Computed values

Nb₂PdS₆ (space group C2/m) | r2SCAN+D3(BJ) | volume per atom: 19 Å³/atom